a mean-field microkinetic model on optB88-vdW//rev-vdW-DF2 (worse than guessing on published processes) gives thermal ALD of Al3Ti on Al-terminated Al3Ti(110) from Ti(N(CH3)2)3Cp, then AlH3(N(CH3)3) (doses: 10 Pa for 2 s then 100 Pa for 10 s, with 5 s purges) (remark: this model missed its lab check; the model has no sink for the precursor's carbon, so any that stays limits growth; saturation is unsure, as dense layers rebuild the surface; the cycles deposit an excess of the co-reactant's metal, with solid Al4C3 favoured; the co-reactant alone keeps depositing its own metal) a net GPC (Al, 100 °C) of 480000 atoms/nm² and a net GPC (Ti, 100 °C) of 0.00 atoms/nm².
a mean-field microkinetic model on r2SCAN+rVV10//rev-vdW-DF2 (worse than guessing on published processes) predicts that thermal ALD of RuAl on Al-terminated RuAl(100) from Ru(tmm)(CO)3, then Al(C2H5)3 (doses: 10 Pa for 2 s then 100 Pa for 10 s, with 5 s purges, tmm: trimethylenemethane) (remark: this model missed its lab check; growth from the precursor alone may be false; the model has no sink for the precursor's carbon, so any that stays limits growth; the cycles deposit an excess of the co-reactant's metal, off the film's composition, with solid Al2O3 favoured; the co-reactant alone keeps depositing its own metal) has a net GPC (Al, 400 °C) of 44000 atoms/nm² and a net GPC (Ru, 400 °C) of 1.4 atoms/nm².
a mean-field microkinetic model on r2SCAN+rVV10//rev-vdW-DF2 (worse than guessing on published processes) gives thermal ALD of CoAl on Al/Co-terminated CoAl(110) from Co(iPr-amd)2, then Al(CH3)3, then H2 (doses: 10 Pa for 2 s then 100 Pa for 10 s then 100 Pa for 10 s, with 5 s purges, iPr-amd: N,N'-diisopropylacetamidinate) (remark: this model missed its lab check; the precursor already loosens a ligand as it lands; the model has no sink for the precursor's carbon, so any that stays limits growth; the precursor may be bound too weakly, as this method favours another spin; the slab's lower magnetic state isn't used; the cycles deposit an excess of the co-reactant's metal, with solid Al4C3 favoured; not yet steady) a net GPC (Al, 300 °C) of 3.1 atoms/nm² and a net GPC (Co, 300 °C) of 0.00 atoms/nm².
a mean-field microkinetic model on rev-vdW-DF2 (worse than guessing on published processes) predicts that thermal ALD of NiAl on Al/Ni-terminated NiAl(110) from NiCp(NO), then Al(CH3)3, then H2 (doses: 10 Pa for 2 s then 100 Pa for 10 s then 100 Pa for 10 s, with 5 s purges) (remark: this model missed its lab check; the model has no sink for the precursor's carbon, so any that stays limits growth; saturation is unsure, as dense layers rebuild the surface; the cycles deposit an excess of the co-reactant's metal, with solid Al2O3 favoured) has a net GPC (Al, 400 °C) of 1.4 atoms/nm² and a net GPC (Ni, 400 °C) of 0.072 atoms/nm².